r2SCAN predicts that PtCo2Y3 (P4/mmm) has an average volume per atom of 20.1 Å³/atom.